Within DFT-r2SCAN, interstitial H in amorphous In-Ga oxide (In:Ga = 2:1) (charge +1, as a hydroxyl whose O is bonded to In at 2.15 Å, In at 2.16 Å, with the next O 2.22 Å from H) (remark: a learned potential made the glass; this method's wavenumbers just missed their lab check) is found to have an O-H stretching frequency in the harmonic approximation of 3666 1/cm, an oxygen–hydrogen bond length of 0.969 Å and a Bader net charge on hydrogen of 0.56 e. Within DFT-r2SCAN, H interstitial in low-density amorphous InGaZnO₄ (5.53 g/cm³) (defect charge -1, hydroxyl bridging Ga and In via its O, with bonds of 1.98 and 2.21 Å respectively, H to next O 2.0 Å) (remark: a learned potential made the glass; this method's wavenumbers just missed their lab check) is found to have an O-H stretching frequency in the harmonic approximation of 3550 1/cm, an oxygen–hydrogen bond length of 0.975 Å and a Bader net charge on hydrogen of 0.60 e. hydrogen interstitial defect in a-In-Zn-O, In/Zn = 1/5 (charge state q = -1, hydroxyl with r(O–Zn) = 1.93, 1.93 Å and r(H···O) = 1.55 Å to the next O) was studied in DFT-r2SCAN (remark: a learned potential made the glass; this method's wavenumbers just missed their lab check), where its O-H stretching frequency in the harmonic approximation equals 2564 1/cm, its oxygen–hydrogen bond length equals 1.022 Å and its Bader net charge on hydrogen equals 0.63 e. Within DFT-r2SCAN, a-In-Ga-Zn-O (In:Ga:Zn = 2:1:3) containing an H_i defect (charge +1, hydroxyl O bonded to Zn at 2.00 and 2.04 Å and In at 2.46 Å, next O at 1.77 Å from H) (remark: a learned potential made the glass; this method's wavenumbers just missed their lab check) is found to have an O-H stretching frequency in the harmonic approximation of 3132 1/cm, an oxygen–hydrogen bond length of 0.995 Å and a Bader net charge on hydrogen of 0.61 e. Within DFT-r2SCAN, hydrogen interstitial defect in a-Ga-Zn-O, Ga/Zn = 5/1 (charge state q = +1, hydroxyl with r(O–Ga) = 1.92, 1.95 Å and r(H···O) = 1.8 Å to the next O) (remark: a learned potential made the glass; this method's wavenumbers just missed their lab check) is found to have an O-H stretching frequency in the harmonic approximation of 3245 1/cm, an oxygen–hydrogen bond length of 0.989 Å and a Bader net charge on hydrogen of 0.61 e. Within DFT-r2SCAN, hydrogen interstitial defect in a-Ga-Zn-O, Ga/Zn = 2/1 (charge state q = -1, hydroxyl with r(O–Ga) = 1.85, 1.90 Å and r(H···O) = 1.71 Å to the next O) (remark: a learned potential made the glass; this method's wavenumbers just missed their lab check) is found to have an O-H stretching frequency in the harmonic approximation of 3097 1/cm, an oxygen–hydrogen bond length of 0.996 Å and a Bader net charge on hydrogen of 0.64 e. a-In-Ga-Zn-O (In:Ga:Zn = 2:2:1) containing an H_i defect (Q = +1, μ_3-hydroxo, r(M–O) = 2.02, 2.07, 2.48 Å for M = Ga, Zn, In, shortest r(H···O′) = 2.12 Å) was studied in DFT-r2SCAN (remark: a learned potential made the glass; this method's wavenumbers just missed their lab check), where its O-H stretching frequency in the harmonic approximation equals 3488 1/cm, its oxygen–hydrogen bond length equals 0.979 Å and its Bader net charge on hydrogen equals 0.59 e. Within DFT-r2SCAN, interstitial H in amorphous In-Zn oxide (In:Zn = 1:1) (charge -1, as a hydroxyl whose O is bonded to Zn at 2.02 Å, In at 2.19 Å, with the next O 1.67 Å from H) (remark: a learned potential made the glass; this method's wavenumbers just missed their lab check) is found to have an O-H stretching frequency in the harmonic approximation of 3095 1/cm, an oxygen–hydrogen bond length of 0.993 Å and a Bader net charge on hydrogen of 0.60 e. Within DFT-r2SCAN, a-In-Ga-Zn-O (In:Ga:Zn = 1:3:6) containing an H_i defect (defect charge -1, hydroxyl bridging Zn and In via its O, with bonds of 2.01 and 2.24 Å respectively, H to next O 1.78 Å) (remark: a learned potential made the glass; this method's wavenumbers just missed their lab check) is found to have an O-H stretching frequency in the harmonic approximation of 3404 1/cm, an oxygen–hydrogen bond length of 0.980 Å and a Bader net charge on hydrogen of 0.60 e.